DFT results

When monoclinic In6P5As (No. 5) is calculated with DFT-PBEsol, the lowest optical phonon at the zone centre (negative if imaginary) is 58.59 cm⁻¹.

We ran ωB97X on Se replacing Cl (site 1 of 2) in triclinic CaHCl2 (No. 2) (1 in 20) (remark: doubtful) and found that its calculated widest gap near the Fermi level is 6.916 eV.

We ran DD-r2SCANH on a neutral Cr vacancy in BaInCrF6 (P3m1) (54-atom cell) (remark: doubtful: the run may have ended in a false, metastable or unconverged electronic or spin state) and found that its calculated widest gap near the Fermi level is 3.096 eV, its calculated gap between filled and empty levels is 3.096 eV and its net spin moment of the cell is 14 μB.

When neutral Li at an interstitial site in monoclinic SrZrGeO5 (No. 15) (32-atom cell, from the pure elements) is calculated with hybrid DFT (HSE06) (remark: doubtful: it includes the strain energy of another functional's geometry), the formation energy is 1.29 eV.